First-principles data

Task: estimate the r²SCAN + T-matrix and Boltzmann transport result for a chromium-on-gallium substitution in wurtzite gallium(III) nitride (uncharged, 3 unpaired electrons per defect, mean over crystal directions) (remark: this method missed its lab check; leaves out scattering by the defect's spin or reorientation).
Answer: critical defect concentration for a 10% drop in κL at room temperature 7.8e+18 cm^-3 and critical defect concentration for a 50% drop in κL at room temperature 1.2e+20 cm^-3

Q: What does r²SCAN + T-matrix and Boltzmann transport give for a lanthanum-on-beryllium substitution in wurtzite beryllia in P6₃mc, No. 186 (q = +1, without phonon-carrier scattering, orientational average) (remark: this method missed its lab check on dopants that give free carriers; the defect's scattering is probably a little low)?
A: The critical defect concentration for a 10% drop in κL at room temperature is 2.8e+18 cm^-3 and the critical defect concentration for a 50% drop in κL at room temperature is 4e+19 cm^-3.

Q: What does HSE06 (partly with r²SCAN force constants) + T-matrix and Boltzmann transport give for a chromium-on-indium substitution in zinc-blende indium(III) arsenide (charge state +1, 2 unpaired electrons, free-carrier scattering neglected) (remark: the same calculation in r2SCAN missed its lab check on dopants that give free carriers; the defect's scattering is probably a little low; leaves out scattering by the defect's spin or reorientation)?
A: The critical defect concentration for a 10% drop in κL at room temperature is 1.3e+19 cm^-3 and the critical defect concentration for a 50% drop in κL at room temperature is 1.9e+20 cm^-3.

Q: What does r²SCAN + T-matrix and Boltzmann transport give for an interstitial phosphorus atom in zinc-blende Ge₀.₅Si₀.₅ in F4̄3m, No. 216 (ordered host, defect in charge state -1, excluding free-carrier scattering) (remark: this method missed its lab check on dopants that give free carriers; the real, disordered material conducts heat much less well)?
A: The critical defect concentration for a 10% drop in κL at room temperature is 1.2e+18 cm^-3 and the critical defect concentration for a 50% drop in κL at room temperature is 1.9e+19 cm^-3.

Q: What does HSE06 (partly with r²SCAN force constants) + T-matrix and Boltzmann transport give for a cadmium-on-carbon substitution in 4H-carborundum (4H crystal, h site of the C sublattice, uncharged defect, spin 2S = 2, mean over all directions) (remark: the same calculation in r2SCAN missed its lab check; leaves out scattering by the defect's spin or reorientation; from a small supercell, whose images affect the defect strongly)?
A: The critical defect concentration for a 10% drop in κL at room temperature is 1.6e+18 cm^-3 and the critical defect concentration for a 50% drop in κL at room temperature is 2.4e+19 cm^-3.

Task: estimate the HSE06 (partly with r²SCAN force constants) + T-matrix and Boltzmann transport result for an interstitial nickel atom in monoclinic zirconium oxide in P2₁/c, No. 14 (q = +2, without phonon-carrier scattering, orientational average) (remark: the same calculation in r2SCAN missed its lab check on dopants that give free carriers; the defect's scattering is probably a little low; the host's anharmonic force constants fit less well than usual).
Answer: critical defect concentration for a 10% drop in κL at room temperature 8.3e+19 cm^-3

Task: estimate the HSE06 (partly with r²SCAN force constants) + T-matrix and Boltzmann transport result for B on In's site in ZnInGaO4 in R3m (ordered model, charge +3, 1 unpaired electron, B relaxed off the site, no free-carrier scattering, averaged over directions) (remark: the same calculation in r2SCAN missed its lab check on dopants that give free carriers; the defect's scattering is probably a little low; leaves out scattering by the defect's spin or reorientation; the real, disordered material conducts heat much less well).
Answer: critical defect concentration for a 10% drop in κL at room temperature 1.4e+19 cm^-3 and critical defect concentration for a 50% drop in κL at room temperature 2.2e+20 cm^-3